First-principles data

Within DFT (LDA), pyrite-type RhO2 (110) (6.8 Å film) is found to have a density of states N(E) averaged over approximately EF ± 0.2 eV of 0.680 states/eV per atom.
Au4Ag5 (100) [I4/mmm] (8.6 Å film) was studied in DFT-PBEsol, where its E_vac − EF equals 4.51 eV.